DFT results

MoHO₂I* → MoO₂I* + H* on Mo(110)
functional: r2SCAN+rVV10//rev-vdW-DF2
remark: the same calculation in rev-vdW-DF2 missed its lab check
activation barrier from the adsorbed reactant: 0.41 eV

AlN, Sn on the Al site, net spin 0 μB at charge +1 and 1 μB at charge 0
functional: DD-r2SCAN
remark: one charge is never the lowest (negative U); such values missed their lab check
vertical emission energy if radiative (electron capture at charge +1): 0.42 eV
vertical photoionization energy (electron release from charge 0): 2.69 eV
vertical emission energy if radiative (hole capture at charge 0): 3.96 eV
vertical photoionization energy (hole release from charge +1): 6.23 eV

gas-phase reaction BCl2(NHMe) → BCl2 + NHMe
functional: PBE0-D3(BJ)
B-N distance to the leaving ligand in the reactant: 1.383 Å
total Wiberg-Mayer bond order to the leaving ligand: 1.33
relaxed force constant of the bond that breaks: 687 N/m
Bader charge on the leaving ligand in the reactant: -0.68 e
electronic dissociation energy to unrelaxed fragments: 562 kJ/mol

alpha-Al₂O₃, Zr at an interstitial site, in the lowest form on its migration path
functional: DFT-r2SCAN
remark: a rival form or path lies close; not checked against measurements
relaxation volume (charge +2, Fermi level at the valence band top): 28.8 Å³
relaxation volume (charge +2, Fermi level at the conduction band bottom): 44.7 Å³